{"formula": "Na2K2OBr2", "sg": "I4/mmm", "xc": "PBE+D3(BJ)", "E_form [eV atom⁻¹]": -1.53}
{"formula": "GeSi2C2Sn", "sg": "P3m1", "xc": "r²SCAN", "remark": "doubtful: it includes the strain energy of another functional's geometry", "E_form [eV atom⁻¹]": 0.07}
{"formula": "Ta2SrLi2O7", "sg": "I4/mmm", "xc": "PBEsol", "remark": "doubtful: it includes the strain energy of another functional's geometry", "E_form [eV atom⁻¹]": -2.89}
{"formula": "ordered MnAs0.25P0.75", "sg": "P-6m2", "xc": "MACE-MPA-0 (machine-learned potential)", "remark": "doubtful: it relaxed to a cell whose proportions differ from the given one's by over 8%", "E_form [eV atom⁻¹]": -0.46}
{"formula": "Lu2Mn2Ga2O9", "sg": "Pbam", "xc": "PBE+U", "E_form [eV atom⁻¹]": -2.66}
{"formula": "Pt2FeMn", "sg": "I-4m2", "xc": "PET-OMat-S (machine-learned potential)", "remark": "not the ground state", "E_form [eV atom⁻¹]": -0.24}
{"formula": "Ru9MoNb2", "sg": "P4/mmm", "xc": "optB88-vdW", "remark": "doubtful: it includes the strain energy of another functional's geometry", "E_form [eV atom⁻¹]": -0.08}
{"formula": "TaHfN", "sg": "Pmn2_1", "case": "Pmn21 order with 42% unlike pairs", "xc": "PBEsol", "E_form [eV atom⁻¹]": -1.23}
{"formula": "HgSO4", "sg": "Pmn2_1", "xc": "PBE", "E_form [eV atom⁻¹]": -0.99, "experiment": "formation enthalpy -707.5 kJ/mol (298 K)"}
{"formula": "Nb3Zr2C2N3", "sg": "R3m", "xc": "PBEsol", "E_form [eV atom⁻¹]": -1.27}
{"formula": "ordered Ge1.5Si1.5N4", "sg": "R3", "xc": "PBEsol", "remark": "doubtful: it includes the strain energy of another functional's geometry", "E_form [eV atom⁻¹]": -0.71}
{"formula": "AlY3O6", "sg": "R3", "xc": "MACE-MPA-0 (machine-learned potential)", "E_form [eV atom⁻¹]": -3.46}